DFT results

Within r2SCAN, Ba3Ta4O12F2 (space group No. 166) is found to have a net spin moment of 0.00 μB/atom.
Within r2SCAN, Sc3MgCd4 (space group No. 229) is found to have a mean atomic volume of 21.5 Å^3/atom.